Calculated properties

## tetragonal BaPt$_2$Zn$_4$ in I4/mmm
HSE06 results
calculated band gap: 0.00 eV

## monoclinic MgAu$_2$SnSSe$_3$ in Cm
BEEF-vdW results
remark: doubtful: the gap is so narrow that the bands may be inverted
mean electron effective mass: 0.23 m_e

## Li2HfBr6 in R-3
PBEsol+U+D3(BJ) results
remark: doubtful
mean electron effective mass: 2.09 m_e

## trigonal SrSn$_2$Te$_3$ in P$\bar{3}$m1
GGA-PBEsol results
mean electron effective mass: 0.16 m_e